2H-MoTe2 (P63/mmc) with Ge on 2.08% of the Te sites (5.4×10²⁰ cm⁻³), bulk layered crystal, periodic array of neutral dopants, at the undoped r2SCAN+rVV10 lattice, no spin-orbit coupling by r2SCAN on r2SCAN+rVV10 geometries (remark: not checked against measurements) => dopant-induced VB edge shift (host-core reference) -0.020 eV, spectral weight retained by the valence band edge 94 %, fraction of the valence band edge state on germanium 0.2 %, ΔEC on doping (host-core aligned) 0.002 eV, band-unfolding weight of the CBM state 92 %, Ge contribution to the conduction band minimum 0.5 %
2H-MoSe2 (space group P63/mmc) with V replacing 4.17% of the Mo atoms (6.7×10²⁰ cm⁻³), layered bulk, neutral dopants in a periodic supercell, undoped r2SCAN+rVV10 lattice parameters, without SOC by TASK on r2SCAN+rVV10 geometries (remark: not checked against measurements) => dopant-induced VB edge shift (host-core reference) 0.088 eV, spectral weight retained by the valence band edge 95 %, fraction of the valence band edge state on vanadium 6.3 %, ΔEC on doping (host-core aligned) 0.035 eV, band-unfolding weight of the CBM state 98 %, V contribution to the conduction band minimum 1.5 %
P63mc 4H-SiC with 6.25% Se occupancy of the Si sublattice (3.0×10²¹ cm⁻³), ordered neutral k-site dopants, 4 C neighbors, undoped-host lattice (r2SCAN), site sym. m, w/o SOC by TASK on r2SCAN geometries (remark: not checked against measurements; another form is close in energy, and other methods may prefer it) => dopant-induced VB edge shift (host-core reference) -0.045 eV, spectral weight retained by the valence band edge 86 %, fraction of the valence band edge state on selenium 3.4 %
4H-SiC (P63mc) at a substitutional Pb doping level of 7.6×10²⁰/cm³ (1.56% of C lattice sites), periodically repeated neutral dopants, h site coordinated by 4 Si, r2SCAN lattice constants of the pristine host, site symmetry 3m, no SOC by TASK on r2SCAN geometries (remark: not checked against measurements; another form is close in energy, and other methods may prefer it) => dopant-induced VB edge shift (host-core reference) -0.138 eV, spectral weight retained by the valence band edge 82 %, fraction of the valence band edge state on lead 1.2 %, ΔEC on doping (host-core aligned) -0.038 eV, band-unfolding weight of the CBM state 91 %, Pb contribution to the conduction band minimum 2.4 %
bulk InP (F-43m) in which 3.12% of the indium sites are occupied by scandium (impurity density 6.1×10²⁰ cm⁻³), periodic impurity array (q = 0), undoped r2SCAN+rVV10 latt. params., w/o SOC by r2SCAN meta-GGA (remark: not checked against measurements) => dopant-induced VB edge shift (host-core reference) -0.069 eV, spectral weight retained by the valence band edge 95 %, fraction of the valence band edge state on scandium 2.6 %, ΔEC on doping (host-core aligned) 0.064 eV, band-unfolding weight of the CBM state 96 %, Sc contribution to the conduction band minimum 0.2 %
cubic BN (F-43m) with Si on 3.12% of the B sites (2.7×10²¹ cm⁻³), periodic array of neutral dopants, at the undoped r2SCAN lattice, no spin-orbit coupling by TASK on r2SCAN geometries (remark: not checked against measurements) => dopant-induced VB edge shift (host-core reference) -0.106 eV, spectral weight retained by the valence band edge 99 %, fraction of the valence band edge state on silicon 0.6 %, ΔEC on doping (host-core aligned) -0.329 eV, band-unfolding weight of the CBM state 98 %, Si contribution to the conduction band minimum 8.8 %
3C-SiC (F-43m) with Pb on 3.12% of the Si sites (1.5×10²¹ cm⁻³), periodic array of neutral dopants, at the undoped r2SCAN lattice, no spin-orbit coupling by TASK on r2SCAN geometries (remark: not checked against measurements) => dopant-induced VB edge shift (host-core reference) 0.058 eV, spectral weight retained by the valence band edge 86 %, fraction of the valence band edge state on lead 4.4 %, ΔEC on doping (host-core aligned) 0.074 eV, band-unfolding weight of the CBM state 96 %, Pb contribution to the conduction band minimum 3.3 %
GaP (F-43m) with Zn on 1.56% of the Ga sites (3.9×10²⁰ cm⁻³), periodic array of neutral dopants, at the undoped r2SCAN lattice, no spin-orbit coupling by r2SCAN meta-GGA (remark: not checked against measurements) => dopant-induced VB edge shift (host-core reference) 0.057 eV, spectral weight retained by the valence band edge 96 %, fraction of the valence band edge state on zinc 1.6 %, ΔEC on doping (host-core aligned) 0.031 eV, band-unfolding weight of the CBM state 99 %, Zn contribution to the conduction band minimum 0.4 %
c-Si (Fd-3m) containing 1.5×10²¹ Be atoms per cm³ on lattice sites (3.12 at.%), periodically doped with neutral impurities, r2SCAN cell parameters from before doping, excluding SOC by r2SCAN meta-GGA (remark: not checked against measurements) => dopant-induced VB edge shift (host-core reference) 0.332 eV, spectral weight retained by the valence band edge 91 %, fraction of the valence band edge state on beryllium 7.0 %, ΔEC on doping (host-core aligned) 0.190 eV, band-unfolding weight of the CBM state 98 %, Be contribution to the conduction band minimum 1.1 %
Pb-substituted R3m InGaZnO4 (Zn-site fraction 6.25%, dopant density 7.7×10²⁰ cm⁻³), crystal with separate Ga and Zn layers, neutral dopants in a periodic supercell, undoped r2SCAN lattice parameters, Cs site symmetry, without SOC by TASK on r2SCAN geometries (remark: not checked against measurements) => dopant-induced VB edge shift (host-core reference) -0.036 eV, spectral weight retained by the valence band edge 93 %, fraction of the valence band edge state on lead 0.2 %
2H-MoTe2 (space group P63/mmc) with Os replacing 4.17% of the Mo atoms (5.4×10²⁰ cm⁻³), no SOC, bulk layered, periodic neutral dopants at the undoped r2SCAN+rVV10 lattice constants, mm2 site by TASK on r2SCAN+rVV10 geometries (remark: not checked against measurements) => dopant-induced VB edge shift (host-core reference) -0.054 eV, spectral weight retained by the valence band edge 91 %, fraction of the valence band edge state on osmium 3.1 %, ΔEC on doping (host-core aligned) -0.018 eV, band-unfolding weight of the CBM state 50 %, Os contribution to the conduction band minimum 2.5 %
bulk ZnTe (F-43m) in which 3.12% of the zinc sites are occupied by aluminum (impurity density 5.6×10²⁰ cm⁻³), periodic impurity array (q = 0), undoped r2SCAN+rVV10 latt. params., w/o SOC by LAK on r2SCAN geometries (remark: not checked against measurements) => dopant-induced VB edge shift (host-core reference) -0.052 eV, spectral weight retained by the valence band edge 98 %, fraction of the valence band edge state on aluminum 0.1 %, ΔEC on doping (host-core aligned) -0.086 eV, band-unfolding weight of the CBM state 87 %, Al contribution to the conduction band minimum 6.0 %
F-43m phase of InAs with Sn-for-As substitution at 6.25% of the As positions (doping level 1.1×10²¹ cm⁻³), periodic impurity array (q = 0), undoped r2SCAN+rVV10 latt. params., w/o SOC by LAK on r2SCAN geometries (remark: not checked against measurements) => dopant-induced VB edge shift (host-core reference) 0.335 eV, spectral weight retained by the valence band edge 77 %, fraction of the valence band edge state on tin 17 %, ΔEC on doping (host-core aligned) 0.191 eV, band-unfolding weight of the CBM state 95 %, Sn contribution to the conduction band minimum 2.4 %
2H-MoTe2 (space group P63/mmc) with Br replacing 1% of the Te atoms (2.6×10²⁰ cm⁻³), bulk layered crystal, periodic neutral dopants, undoped r2SCAN+rVV10 lattice, site symmetry m, no SOC by TASK on r2SCAN+rVV10 geometries (remark: not checked against measurements; another form is close in energy, and other methods may prefer it) => dopant-induced VB edge shift (host-core reference) -0.009 eV, spectral weight retained by the valence band edge 99 %, fraction of the valence band edge state on bromine 0.1 %, Ev(minority spin) − Ev(majority spin) 0.013 eV, ΔEC on doping (host-core aligned) -0.006 eV, band-unfolding weight of the CBM state 91 %
Bi-substituted GaN (P63mc, N-site dopant fraction 6.25%, dopant concentration 2.7×10²¹ cm⁻³), periodically doped with neutral impurities, r2SCAN cell parameters from before doping, excluding SOC by r2SCAN meta-GGA (remark: not checked against measurements; the doped cell is a semimetal) => dopant-induced VB edge shift (host-core reference) -0.200 eV, spectral weight retained by the valence band edge 64 %, fraction of the valence band edge state on bismuth 0.6 %, ΔEC on doping (host-core aligned) -0.115 eV, band-unfolding weight of the CBM state 78 %, Bi contribution to the conduction band minimum 0.8 %
bulk CdTe (F-43m) in which 3.12% of the tellurium sites are occupied by nitrogen (impurity density 4.5×10²⁰ cm⁻³), periodic impurity array (q = 0), undoped r2SCAN+rVV10 latt. params., w/o SOC by TASK on r2SCAN geometries (remark: not checked against measurements) => dopant-induced VB edge shift (host-core reference) 0.007 eV, spectral weight retained by the valence band edge 95 %, fraction of the valence band edge state on nitrogen 2.4 %, ΔEC on doping (host-core aligned) -0.253 eV, band-unfolding weight of the CBM state 83 %, N contribution to the conduction band minimum 3.2 %